## rhombohedral LaBiO3 (No. 161)
r2SCAN results
calculated E_gap: 3.7 eV

## monoclinic BiFeO (No. 13)
r2SCAN+rVV10 results
calculated E_gap: 0.0 eV

## Cs2CdBr4 (Pnma)
r2SCAN+rVV10 results
calculated E_gap: 3.8 eV

## tetragonal ordered CdSe0.5S0.5 (No. 122)
r2SCAN+rVV10 results
calculated E_gap: 1.2 eV

## trigonal Ba5Ir2O9 (No. 150)
r2SCAN results
calculated E_gap: 0.5 eV

## monoclinic Na3SbO4 (No. 13)
r2SCAN results
calculated E_gap: 3.1 eV

## monoclinic LaGaTe2 (No. 11)
r2SCAN+rVV10 results
calculated E_gap: 1.3 eV

## monoclinic Ca2TaVO6 (No. 14)
r2SCAN+U results
calculated E_gap: 1.3 eV

## tetragonal LaZn2PN4 (No. 121)
r2SCAN results
calculated E_gap: 2.3 eV

## Y6PdBr10 (P-1)
r2SCAN+rVV10 results
calculated E_gap: 0.4 eV

## rhombohedral AuRhS2 (No. 166)
r2SCAN results
calculated E_gap: 0.9 eV

## SnMo(PO4)2 (C2/m)
r2SCAN+U results
calculated E_gap: 1.5 eV

## ReTe2 (P-1)
r2SCAN+rVV10 results
calculated E_gap: 0.5 eV

## ThNI (P4/nmm)
r2SCAN+rVV10 results
calculated E_gap: 3.0 eV

## monoclinic Sr2Al(CO3)F5 (No. 14)
r2SCAN results
calculated E_gap: 6.4 eV

## orthorhombic Sm3RuO7 (No. 38)
r2SCAN results
remark: 4f levels left out
calculated E_gap: 1.3 eV

## cubic Sr2MgWO6
r2SCAN results
calculated E_gap: 3.3 eV
observed: Sr2MgWO6 (I4/m): optical gap 3.6 eV (onset of absorption, approximate)

## monoclinic CaAlSiN3 (No. 4)
r2SCAN results
calculated E_gap: 3.8 eV
observed: CaAlSiN3 (orthorhombic, Cmc21): band gap 4.91 eV

## CuUO4 (P21/c)
r2SCAN results
calculated E_gap: 1.2 eV

## Ta2O5 (Pbam)
r2SCAN results
calculated E_gap: 3.6 eV
observed: Ta2O5 (phase not stated): band gap 4.0 eV (n-type)

## tetragonal NaCuTe (No. 129)
r2SCAN results
calculated E_gap: 1.2 eV

## melilite-type Sm2Be2GeO7
r2SCAN results
remark: 4f levels left out
calculated E_gap: 5.3 eV

## tetragonal SrSbSe2F (No. 129)
r2SCAN+rVV10 results
calculated E_gap: 0.0 eV

## monoclinic Tl2Se3 (No. 15)
r2SCAN+rVV10 results
calculated E_gap: 0.8 eV